First-principles data

An In atom (neighbours O at 2.04, 2.12, 2.16, 2.20, 2.27 and 2.36 Å; nearest metal Ga at 3.11 Å) in a-InGaZnO4 (cooling rate 270 K/ps) (melt-quench model no. 5, without defects) was studied in HSE06 ΔSCF on r²SCAN geometries (remark: not checked against measurements; a learned potential made the glass), where its core-level In 3d binding-energy shift (relative to its element's mean in the defect-free film) equals -0.19 eV.

a parallel bilayer of ZrS2 on H-MoTe2 in AbA BcA stacking (stacking written from the bottom layer up, anion sites capitalized, lattice mismatch fully accommodated by strain) was studied in r²SCAN+rVV10 (remark: not checked against measurements; rough, as the gap is nearly or fully closed), where its calculated band gap equals 0.02 eV.

Within r²SCAN+rVV10 on r²SCAN geometries, an additional copper atom in the amorphous Si2N2O matrix (charge: 0, configurational average over supercells) (remark: not checked against measurements; a learned potential made the glass; charge or spin leaves the guest in some cells; an electronic state is unsure; the guest binds to a flaw of the glass in some cells) is found to have a barrier to migrate 10 Å from its lowest site of 1.86 eV.

Within HSE06 on r²SCAN geometries, an H atom (neighbours Zn at 1.77 Å (which has 3 O), Zn at 1.78 Å (5 O), Zn at 1.80 Å (5 O); nearest O at 2.40 and 2.46 Å) at interstitial H (charge 0; as H on metal; nearest metals Zn at 1.8 Å, Zn at 1.8 Å, Zn at 1.8 Å, In at 2.9 Å and Zn at 3.3 Å) in amorphous 5:1:6 indium-gallium-zinc oxide (remark: a learned potential made the glass; the structure isn't a minimum in HSE06; this form is never the stable one in HSE06) is found to have a net s spin on the atom (in its PAW sphere) of 0.147 electrons.

Within HSE06-D3(BJ)//r²SCAN+rVV10, the etch step (*Ge)2(*GeCl)SiCl + HCl(g) → (*Ge)2SiCl2 + *GeHCl (HCl breaking the Si-Ge dimer bond; Ge in place of three of the site's Si neighbours) on Si(100) 2×1 with both atoms of every dimer bearing one Cl (1.18 nm^2 surface supercell) (remark: not checked against measurements) is found to have an adsorption energy before reaction (negative if bound) of -0.20 eV and a reaction energy (from the separated reactants to the product) of 0.06 eV.

Within r²SCAN+rVV10//rev-vdW-DF2, the reaction CH3C(CH)N* + O* → CH3C(C)N* + OH* on Co(0001) (remark: the same calculation in rev-vdW-DF2 missed its lab check) is found to have an activation barrier from the separately adsorbed reactants of 1.26 eV.

the scission of the Si-N bond of SiF3-NHSiH3 (a Si3N4 model cluster) by OH⁻ in aqueous solution (1 M etchant, 3 more waters treated explicitly, associative channel) was studied in ωB97M-V/C-PCM//B3LYP-D4 (remark: this method missed its lab check; the change with temperature is unreliable; ωB97M-V's Si-N barriers are far below those from measured etch rates), where its log10 of the Eyring rate per bond in s⁻¹ (80 °C, 1 mol/L of etchant) equals 3.8.

One impact of a neutral 6.8 eV Xe atom on clean (111) surface of platinum (45° off-normal incidence, aimed along a line 1.63 Å from one top-layer Pt atom and 1.95 Å from another, substrate temperature 0 K, depths relative to the highest substrate atom, negative above it) was studied in r²SCAN molecular dynamics (remark: one trajectory, not a mean), where its kinetic energy of the slab (at 132.3 fs) equals 0.64 eV, its kinetic energy of the slab (at 189.7 fs) equals 1.18 eV, its kinetic energy of the slab (at 244.4 fs) equals 0.85 eV, its kinetic energy of the slab (at 298.7 fs) equals 0.95 eV, its kinetic energy of the slab (at 353.4 fs) equals 1.47 eV and its kinetic energy of the slab (at 394.4 fs) equals 1.55 eV.

The etch step HBr(g) → Br (on 1 Ge) + H (on 1 O) (HBr splitting its H-Br bond, starting over Ge and O) on bare rutile GeO2(110) slab (supercell cross-section 1.07 nm²) was studied in r²SCAN+rVV10 (remark: not checked against measurements; sensitive to the slab's thickness), where its reaction energy (from the separated reactants to the product) equals -1.94 eV.

atomic P on the Si-terminated C54-TiSi2(111) surface (axes a < b < c, 1.5 P atoms/nm², most stable site) was studied in rev-vdW-DF2 (remark: the clean surface is partly reconstructed), where its vibrational frequency of P in the fixed host (lowest of three modes) equals 128 cm⁻¹, its vibrational frequency of P in the fixed host (middle of three modes) equals 262 cm⁻¹ and its vibrational frequency of P in the fixed host (highest of three modes) equals 306 cm⁻¹.

Within PBEsol ΔSCF on r²SCAN+rVV10 geometries, an F atom (in FS; bonded to S) of reacted SF4 (split into FS (on Co and Si) and 3 × F (on Si)) on clean Si-Co-Si trilayer-terminated CoSi2(111) (areal coverage of 0.91 per square nanometer) (remark: not checked against measurements; other products may be lower) is found to have a core-level F 1s binding-energy shift (relative to F bonded to S in gaseous SF4, the mean over its unlike such atoms, after adding the adsorbate-free surface's work function) of -4.29 eV.

Within hybrid DFT (HSE06), an O vacancy in a stack of amorphous SiO2 sandwiched between Mo(110) electrodes, with an excess of 1.8 O per nm² (site in the amorphous SiO2 film with 2 Si bonds, 9.2 Å from the electrode's outermost plane at interface 1, 8.9×10¹³ cm⁻²) (remark: one site in one model; includes a wider rearrangement of the stack; not checked against measurements) is found to have a formation energy at the electrode's Fermi level (against O2 molecules) of 6.29 eV, a scavenging energy to move this site's O into the electrode (negative if favourable) (between the electrode's inner atoms) of 5.68 eV and an energy to move this site's O to the nearer interface (negative if favourable) of 2.33 eV.

Within r²SCAN on r²SCAN+rVV10 geometries, the reaction Si-O + CH3OH → Si-OCH3 + H-O of one molecule with one Si-O bond in carbon-doped oxide (SiCOH) with two CH3 for every three Si (amorphous Si27C18O45H54 model) (at one 1.63 Å bond selected for low transition-state and product energies, attacked Si coordinated by 4 O, leaving O by 2 Si, Si–O–Si angle 126°) (remark: the same calculation in r2SCAN+rVV10 missed its lab check on reaction energies; the glass is a bond-switching model) is found to have a reaction energy (from the free gas and the empty glass, negative if favourable) of -0.27 eV.

adsorbed SiCl2 on clean RuAl(110) (molecular adsorption, coverage 1.00 nm⁻²) was studied in r²SCAN+rVV10 (remark: at best metastable, as a reacted form is lower in r2SCAN+rVV10), where its net Bader charge on the adsorbate equals 0.06 e and its work function change on adsorption equals 0.51 eV.

the reaction H2NO(g) + e⁻ → NH2⁻(g) + O(g) was studied in PBE0-D3(BJ)//ωB97X-D3(BJ) (remark: not checked against measurements), where its thermochemical threshold energy at 0 K equals 3.42 eV.

The reaction [C6H15O3Si]* + Ru(tmm)(CO)3 → [C6H15O3Si]Ru(tmm)(CO)2* + CO (Ru(tmm)(CO)3 = tricarbonyl(trimethylenemethane)ruthenium) at a full inhibitor layer of trimethoxy(propyl)silane (bound by Si(nPr)(OMe)3 → SiC6H15O3* + ½ H2; 1.9 per nm²) on clean ruthenium (0001) surface (simulation cell cross-section 1.57 nm²) was studied in r²SCAN+rVV10 (remark: not checked against measurements; an unconfirmed saddle), where its transition-state energy (relative to the separated reactants) equals 1.41 eV and its activation barrier (from the adsorbed state) equals 1.96 eV.

Within transition-state theory with Eckart tunneling on PW6B95-D3(BJ)//ωB97X-D3(BJ), the gas-phase protolysis Pt(CH3)2(cod) + N2H4 → Pt(NH2NH)(CH3)(cod) + CH4 (cod: 1,5-cyclooctadiene) (remark: the same calculation in ωB97M-V missed its lab check on rates) is found to have a log10 of the rate constant in cm³ molecule⁻¹ s⁻¹ (100 °C, high-pressure limit) of -35.6, a log10 of the rate constant in cm³ molecule⁻¹ s⁻¹ (200 °C, high-pressure limit) of -31.5, a log10 of the rate constant in cm³ molecule⁻¹ s⁻¹ (300 °C, high-pressure limit) of -28.6 and a log10 of the rate constant in cm³ molecule⁻¹ s⁻¹ (400 °C, high-pressure limit) of -26.5.

Within DFT (r2SCAN), an O atom (bonded to 1 In and 2 Zn; 3.81 Å from the defect) at an O vacancy holding one H (charge +1; as H on metal; the missing O was bonded to 2 In and 2 Zn; nearest metals Zn at 1.8 Å, Zn at 1.9 Å, In at 2.0 Å, In at 2.6 Å and In at 3.7 Å) in amorphous 4:2:3 indium-gallium-zinc oxide (remark: such values missed their lab check; a learned potential made the glass) is found to have a quadrupole coupling C_Q of ¹⁷O of 4.80 MHz and a field-gradient asymmetry η of 0.59.

Within DFT (PBEsol), the band of the bend of OH bonded to Hf (one mode per cell) at the reacting site before the step O-H* + HfBr4 → O-HfBr3* + HBr on hydroxylated m-HfO2(-111) surface (OH coverage: 2.3 nm⁻² terminal, 2.3 nm⁻² bridging) (supercell cross-section 1.3 nm²) (remark: such values missed their lab check in r2SCAN+rVV10) is found to have a harmonic wavenumber of 686 cm-1.

W adatom on a free-standing 1H-NbS2 monolayer with a V_S2 column vacancy (top and bottom S of the same column missing) (at its landing site) was studied in rev-vdW-DF2 (remark: the spin state depends on the k-mesh), where its Hirshfeld moment of W equals 0.13 μB and its net spin moment equals 0.33 μB.

the gas-phase dissociation Zr(SiH3)(OMe)3 → Zr(SiH3)(OMe)2 + OCH3 was studied in ωB97M-V//ωB97X-D3(BJ) (remark: not checked against measurements), where its bond dissociation energy at 0 K equals 5.10 eV.

the gas-phase reaction Sn(NEtMe)4 → Sn(NHMe)(NEtMe)3 + C2H4 was studied in ωB97M(2)//PBE0-D3(BJ) (remark: not checked against measurements), where its activation enthalpy at 298 K (one step) equals 261.1 kJ/mol.

Within r²SCAN+rVV10, Pca2₁ Hf0.5Zr0.5O2 with 12.5% In on cation sites, compensated by vacancies on 3.12% of O sites (zero external stress, single Hf14Zr14In4O62 SQS cell, concerted ferroelectric switching via tetragonal geometry) (remark: this method missed its lab check; the tetragonal structure is distorted; real films switch at far lower fields) is found to have an intrinsic coercive field from the path's steepest slope (forward) of 7.1 MV/cm and an intrinsic coercive field from the path's steepest slope (backward) of 6.1 MV/cm.

Dissolved W in TaC [Fm-3m] (rich limits set by the pure elements or spontaneous vacancies, ignoring other compounds) was studied in PBEsol on r²SCAN geometries (remark: the same calculation in r2SCAN missed its lab check), where its equilibrium activation energy of diffusion by Ta vacancies, from its most stable site (Ta-rich) equals 8.42 eV and its equilibrium activation energy of diffusion by Ta vacancies, from its most stable site (C-rich) equals 7.99 eV.

Within rev-vdW-DF2, adsorbed MoF6 on Mo(110) with preadsorbed B at 23.2 atoms/nm² (cell cross-section 1.12 nm^2) is found to have a net Bader charge on the adsorbate of -0.25 e, a work function change on adsorption of 0.52 eV and a highest harmonic wavenumber of the adsorbate of 704 cm-1.

adsorbed SiF2 on Si-terminated Mo5Si3(110) was studied in rev-vdW-DF2 (remark: this method missed its lab check on binding energies), where its harmonic free energy of adsorption at 10 Pa (200 °C) equals -0.94 eV, its harmonic free energy of adsorption at 10 Pa (300 °C) equals -0.68 eV and its harmonic free energy of adsorption at 10 Pa (400 °C) equals -0.44 eV.

an isolated W adatom on Rh(111) was studied in r²SCAN+rVV10 (remark: this method missed its lab check on metal adatoms; the slab's magnetism may be an artefact), where its adsorption energy from the free atom (negative if bound) equals -6.371 eV.

silica [P3121, #152] (α-quartz form, balanced biaxial tensile strain parallel to (0001), with Poisson relaxation along the normal) was studied in DFT (r2SCAN) (remark: past the peak, where the crystal may have given way; past the first instability in r2SCAN), where its strain normal to the plane (at 40% biaxial strain) equals -40.9 %.

outward hopping of O atoms at the stepped (211) facet of Ir (O coverage 9.6 atoms/nm² (7 per cell), most weakly bound atom moving from its most stable subsurface site (depth ≤ 2.15 Å) to its most stable surface site, the rest staying adsorbed) was studied in rev-vdW-DF2 (remark: not checked against measurements; metastable, as a structure with another adatom moved lies lower; rough, as the saddle is mainly a motion of other atoms; the saddle leads to a state with another adatom moved), where its zero-point correction to the barrier equals -0.04 eV and its rate prefactor (300 °C) equals 9.3e+12 s⁻¹.

Within rev-vdW-DF2 on r²SCAN+rVV10 geometries, one Pt atom on free-standing monolayer 1H-MoSe2 with a vacancy of one Mo and all its six Se neighbours (remark: the same calculation in r2SCAN+rVV10 missed its lab check; the empty opening is metastable) is found to have a binding energy (at its deepest site, against the free atom, positive if bound) of 7.23 eV and an energy relative to an adatom on the pristine sheet (at its deepest site) of -4.28 eV.

The complex formed by Ga incorporated on the Zn sublattice and the Zn vacancy in wurtzite zinc oxide (most stable configuration on the diffusion path) was studied in hybrid DFT (HSE06) (remark: a rival form or path lies close; not checked against measurements), where its relaxation volume (charge -1, Fermi level at the valence band top) equals 0.5 Å³ and its relaxation volume (charge -1, Fermi level at the conduction band bottom) equals -2.1 Å³.

Within DFT (PBEsol), the antipolar Pbca phase of ZrO2 with Al substituted on 6.25% of the cation sites and 1.56% of the O sites vacant for charge compensation (lattice-matched to the polar phase's (001) plane under +2% biaxial strain, own minimum-energy orientation, cation disorder from a single Zr30Al2O63 SQS) (remark: not checked against measurements) is found to have a shortest edge of the pseudocubic cell of 4.926 Å, a middle edge of the pseudocubic cell of 5.134 Å and a longest edge of the pseudocubic cell of 5.345 Å.